fluorite-type tin dioxide; PET-MAD-S 1.6 (machine-learned potential); lowest optical phonon at the zone centre (negative if imaginary): 310.3 cm⁻¹
PbSe, sheet; GFN1-xTB (tight binding); lowest optical phonon at the zone centre (negative if imaginary): 42.53 cm⁻¹
Ni2Ge3 (P-3m1); PET-OMat-S (machine-learned potential) (remark: doubtful: it relaxed to a cell whose proportions differ from the given one's by over 8%); lowest optical phonon at the zone centre (negative if imaginary): 78.11 cm⁻¹
KHV2O6 (R3); PET-MAD-S 1.6+D3(BJ) (machine-learned potential); lowest optical phonon at the zone centre (negative if imaginary): -1479 cm⁻¹
W5HfSi9 (Fmm2); PET-OMat-S (machine-learned potential); lowest optical phonon at the zone centre (negative if imaginary): 44.61 cm⁻¹
KZrPBr2 (P-6m2); PET-MAD-S 1.6 (machine-learned potential); lowest optical phonon at the zone centre (negative if imaginary): 65.18 cm⁻¹
In3Al3As2Sb4 (P3m1); PET-MAD-S 1.6 (machine-learned potential); lowest optical phonon at the zone centre (negative if imaginary): 27.02 cm⁻¹
ordered Hf0.5Zr0.5N (P-6m2); PET-OMAD-S (machine-learned potential); lowest optical phonon at the zone centre (negative if imaginary): 151.1 cm⁻¹
Pd2HgAg (C2/m); GGA-PBE; lowest optical phonon at the zone centre (negative if imaginary): 80.49 cm⁻¹
PbSi4C5 (R3m); GGA-PBE; lowest optical phonon at the zone centre (negative if imaginary): 79.65 cm⁻¹
Zn3SeTe2 (P3m1); GGA-PBEsol; lowest optical phonon at the zone centre (negative if imaginary): 27.45 cm⁻¹
In2GeSiO7 (Cm); GGA-PBEsol; lowest optical phonon at the zone centre (negative if imaginary): 104.1 cm⁻¹